[DFT-PBEsol] a-InGaZnO₄ surface at a coverage of 6.9 OH/nm², band of the bend of OH bonded to Ga (the lower in wavenumber of 2 such; one mode per cell) at the reacting site before the step O-H* + Si(OEt)4 → O-Si(OEt)3* + EtOH, lateral cell size 1.2 nm² (remark: not checked against measurements; one small patch, and a learned potential made the glass): infrared intensity I_⊥ (per cell, field perpendicular to the surface plane) = 23 km/mol
[r²SCAN+rVV10] hydroxylated α-cristobalite SiO₂(101) (single silanols, 4.9 OH/nm²), band of the Si-O stretch of OH bonded to Si (mixed with the motion of the slab's own bonds; bend of OH bonded to Si; the higher in wavenumber of 2 such; 6 modes per cell) at the reacting site after the step O-H* + MoOCl4 → O-MoOCl3* + HCl, lateral cell size 1.6 nm² (remark: not checked against measurements; the product may have lower forms): infrared intensity I_⊥ (per cell, field perpendicular to the surface plane) = 750 km/mol
[r²SCAN+rVV10] clean Si(001)-2×1, band of the Ge-H stretch of GeH bonded to Ge and two Si (one mode per cell) at the reacting site after the step Ge2H6(g) → Ge2H5* + H* (at the two atoms of one dimer (bare Ge and bare Ge)), 2.4 nm² cell (remark: not checked against measurements; the product may have lower forms): infrared intensity I_⊥ (per cell, field perpendicular to the surface plane) = 16 km/mol
[r²SCAN+rVV10] pristine Ru(0001) slab, band of the antisymmetric C-H stretch of CH2 bonded to C and Zn (mixed with the antisymmetric C-H stretch of CH3 bonded to C; one mode per cell) at the reacting site after the step ZnEt2 → ZnEt* + Et*, lateral cell size 1.0 nm² (remark: not checked against measurements; the product may have lower forms): infrared intensity I_⊥ (per cell, field perpendicular to the surface plane) = 0.2 km/mol
[rev-vdW-DF2] β-Si₃N₄(0001) functionalized with OH at 6.0/nm² and NH at 6.0/nm², band of the umbrella of CH3 bonded to Si (3 modes per cell) at the reacting site after the step O-H* + SiMe3(NMe2) → O-SiMe3* + HNMe2, lateral cell size 1.5 nm² (remark: not checked against measurements; the product may have lower forms): infrared intensity I_⊥ (per cell, field perpendicular to the surface plane) = 13 km/mol